First-principles data

TiTaWVC2 (Pm), 1 + 1 superlattice
functional: r2SCAN
average distance from Ta to its 3 nearest neighbors: 2.149 Å
average distance from W to its 3 nearest neighbors: 2.105 Å